Computed values

Q: What does r²SCAN with HSE06 band edges give for Fe on Zn's site in Zn2GeSiP4 in I-4 (site 2c at 0 0.5 0.25, in the growth that favours it most)?
A: The formation energy with Fermi level in mid gap is 1.16 eV.

Task: estimate the r²SCAN result for the (101̄1) face of hexagonal magnesium boron nitride in P6₃/mmc (terminated by half a layer of Mg over Mg and 2 N and, on the other side, terminated by half a layer of Mg over N).
Answer: mean surface energy 1.39 J/m² and mean tensile surface stress averaged over directions -0.2 N/m

Q: What does r²SCAN+rVV10 give for monoclinic NaBrF₆ in C2/m?
A: The exfoliation energy is 13.1 meV/Å², the exfoliation energy is 44 meV/atom, the layer ionisation energy is 9.06 eV and the layer electron affinity is 4.73 eV.

Task: estimate the r²SCAN with HSE06 band edges result for the point defect Cr(Al) in wurtzite aluminum nitride in P6₃mc.
Answer: transition level above valence band (0/-1) 3.94 eV, transition level below conduction band (0/-1) 1.66 eV, transition level above valence band (-1/-2) 5.14 eV and transition level below conduction band (-1/-2) 0.46 eV